Computed values

Ni3PdPt4Sn4 in Cm; PET-OMat-S (machine-learned potential) (remark: doubtful: a label or description may not fit the structure that was computed); energy of mixing from PdPtSn and NiPtSn in the P21/m structure 23.30 meV/atom